Calculated properties

[DFT-r2SCAN] In4CaSe7 in C2, #5: bulk modulus = 24 GPa